Calculated properties

Within PBE, HfIr3 (#194) is found to have a density of 20.03 g cm⁻³, a signed distance to the hull of all other phases (positive above) of 39 meV atom⁻¹, a cohesive energy (E_coh) of 7.84 eV per atom and a N(EF) of 0.78 per eV per atom.
GaRhI6 (#22) was studied in r2SCAN+D4, where its density equals 5.62 g cm⁻³ and its signed distance to the hull of all other phases (positive above) equals 48 meV atom⁻¹.